Within r2SCAN meta-GGA, Al6 Br1 F1 Na4 O24 Si6 Tl4 [P23, no. 195] is found to have a bulk modulus of 65 GPa.
MnF4 (manganese(IV) fluoride) [I4_1md, no. 109] was studied in r²SCAN+U, where its bulk modulus equals 51 GPa.
Within r2SCAN meta-GGA, TaVTc2 [Fm-3m] is found to have a bulk modulus of 268 GPa.
Ba1 O3 Tc1 [Pm-3m, no. 221] was studied in r2SCAN meta-GGA, where its bulk modulus equals 183 GPa.
Within r2SCAN meta-GGA, Be3V2O8 (beryllium orthovanadate) [R3, no. 146] is found to have a bulk modulus of 94 GPa.
Within r2SCAN meta-GGA, Ga2 Mg1 N4 Si1 [I-42m, no. 121] is found to have a bulk modulus of 194 GPa.
molybdic anhydride-II was studied in r²SCAN+U, where its bulk modulus equals 43 GPa.
LuHf3C4 [Cmmm] was studied in r2SCAN meta-GGA, where its bulk modulus equals 216 GPa.
Within DFT (PBEsol), Rh4PbBi3 [P-6m2] is found to have a bulk modulus of 133 GPa.
Within r²SCAN+U, Co2 Mg1 O6 Ti1 [R3, no. 146] is found to have a bulk modulus of 225 GPa.
Within r²SCAN+rVV10, Al1 Br4 Cl2 Sc1 [C2, no. 5] is found to have a bulk modulus of 17 GPa.
Mo3 Ta1 [Fm-3m, no. 225] was studied in r2SCAN meta-GGA, where its bulk modulus equals 258 GPa.
Within r2SCAN meta-GGA, Ac1 Al1 Li2 S4 [I-42m, no. 121] is found to have a bulk modulus of 60 GPa.
Mg1 Pd1 S2 [C2/m, no. 12] was studied in DFT-LDA, where its bulk modulus equals 89 GPa.
Within r2SCAN meta-GGA, Li5AgIn4Al2Te12 [I-4] is found to have a bulk modulus of 29 GPa.
Within r²SCAN+rVV10, orange mercury diiodide [P4_2/nmc, no. 137] is found to have a bulk modulus of 14 GPa. As measured, HgI2 (tetragonal, P42/nmc) has a bulk modulus of 15.08 GPa (293 K, adiabatic, Hill average from single-crystal constants, ultrasonic pulse).